orthorhombic BiCuO3 (space group Pnma), (100) slab, slab thickness = 13.2 Å by HISS → electron work function 5.22 eV
orthorhombic CrTi2CN2 (space group Immm), (010) slab, slab thickness = 8.3 Å by MS-B86bl → electron work function 3.29 eV
Hf2Se, film with its surfaces parallel to the (0001) planes, ≈12 Å thick, Hf → Zr substitution at the outermost Hf sites by r²SCAN+SOC → electron work function 4.17 eV
monoclinic AuNiY (space group P21/c), (001) slab, slab thickness = 13.7 Å by DFT (LDA) → electron work function 3.79 eV
Zr8Sn, (110) film, about 14 Å thick ({100} on the underlying cubic axes) by HSEsol → electron work function 3.98 eV
tetragonal PdBaSi3 (space group I4mm), (100) slab, slab thickness = 8.7 Å by r²SCAN+SOC → electron work function 3.54 eV
SrZnSn2 (space group P21/m), (010) surface, 9.0 Å film by DFT-r2SCAN → electron work function 3.84 eV
hexagonal Cu2V (space group P6/mmm), (10-10) slab, slab thickness = 7.2 Å by DFT-HSE06 → electron work function 4.98 eV